When the iron oxide Fe₁₄O₁₅ (P1̄, triclinic) is calculated with r2SCAN+U (remark: without scattering by spins), the r2SCAN+U phonon thermal conductivity in the a direction at room temperature from Boltzmann transport theory is 5.56 W m-1 K-1, the b-axis κL at room temperature from the phonon BTE with r2SCAN+U is 5.86 W m-1 K-1, the phonon thermal conductivity in the c direction at room temperature from the BTE with r2SCAN+U force constants is 5.67 W m-1 K-1, the r2SCAN+U Boltzmann-transport lattice thermal conductivity κl along the highest-κ direction at room temperature is 6.06 W m-1 K-1 and the average κL at room temperature without isotope scattering (r2SCAN+U, phonon BTE) is 5.70 W m-1 K-1.

When the mercury chromium oxide Hg₃CrO₆ (P1̄, triclinic) is calculated with HSE06, with r2SCAN's spin-orbit correction, the theoretical absorber energy bandgap (Eg) in the photodiode is 2.43 eV.